DFT results

Calculations on YPdAgGe₂ (I-4m2) with r2SCAN yield a volume of 19 A^3/atom.

Calculations on Cs₂NaMnBr₆ (C2/m) with r2SCAN+U yield a computed band gap E_g of 0.2 eV.

Calculations on SrCaTiO₄ (Cmcm) with HSE06 yield a computed band gap E_g of 5.5 eV.

With r2SCAN+rVV10, we obtain for Cs₂Hg₃Te₄ (P4₂/mcm) (ISPIN = 1) a ΔE_f of -0.6 eV atom⁻¹.